With r²SCAN+rVV10, we obtain for rutile TiO2 with 1 Sr for Ti and 2 Ta for Ti in 16 formula units (lowest arrangement found, stress-free, space group P1, the ideal rutile cell's axes a ≤ b) (remark: not checked against measurements; the rutile cell can't hold a distortion that may lower it; undoped rutile TiO2 comes out much too soft; includes local shifts around the defects) a site-averaged Ti polar displacement δa of 0.048 angstrom, an average polar displacement of Ti along b of 0.023 angstrom and a mean polar off-centring of titanium along the c axis of 0.051 angstrom.
With PBEsol, we obtain for rutile TiO2 with 1 Ti replaced by Pb and 2 by Ta in a supercell of 16 formula units (lowest-energy config. found, stress = 0, SG P1, ideal rutile axes, a ≤ b) (remark: not checked against measurements; the rutile cell can't hold a distortion that may lower it; undoped rutile TiO2 comes out much too soft; includes local shifts around the defects) a site-averaged Ti polar displacement δa of 0.017 angstrom, an average polar displacement of Ti along b of 0.026 angstrom and a mean polar off-centring of titanium along the c axis of 0.012 angstrom.
With LDA, we obtain for Ta/Li co-substituted anatase TiO2 with 3 Ta and 1 Li on the Ti sublattice per 16 f.u. (lowest-energy ordering found, stress-free Pmm2 structure, ideal anatase setting with a ≤ b) (remark: not checked against measurements; includes local shifts around the defects) a site-averaged Ti polar displacement δa of 0.000 angstrom, an average polar displacement of Ti along b of 0.000 angstrom, a mean polar off-centring of titanium along the c axis of 0.037 angstrom and an ionic contribution to the polarization based on formal charges of 2.4 μC/cm2.